Within r²SCAN, LiGa3 (I4/mmm) (no spin) is found to have a mass density of 5.56 g/cm3, an energy of cohesion of 2.67 eV atom⁻¹ and a total density of states (TDOS) at EF of 0.274 per eV per atom.
When ReO2 (orthorhombic, Pbcn) is measured, the density is 11.4 g/cm³ (298 K). ReO2 (P4/mmm) was studied in r²SCAN, where its mass density equals 11.08 g/cm3, its energy above the lowest-energy combination of other phases equals 551 meV atom⁻¹ and its total density of states (TDOS) at EF equals 0.71 per eV per atom.